Calculated properties

- Σ5 (310)[001] symmetric tilt coincidence-site-lattice boundary in CsCl-type IrAl with W occupying the Ir site, on an Ir site at a distance of 2.1 Å from the grain boundary plane, 1 solute atom per 0.85 nm² of boundary: r²SCAN (remark: not checked against measurements) segregation energy from a substitutional site in bulk IrAl (negative if bound) 0.74 eV